DFT results

When the reaction Nb(CH3)3Cl2* → Nb(CH3)2Cl2* + CH3* on Si-terminated NbSi2(10-12) precovered with 3.3 N(CH3)2 per nm² (1.53 nm² cell) is calculated with rev-vdW-DF2 (remark: this method missed its lab check on clean surfaces' barriers; the layer rearranges into a higher form than its reference, and a lower one may exist; the search may have missed a lower arrangement of the layer), the forward activation barrier from the adsorbed reactant is 0.22 eV, the transition-state energy relative to the gas-phase reactant is -0.65 eV and the transition-state energy relative to that on the clean surface, both referenced to the gas phase is 0.90 eV.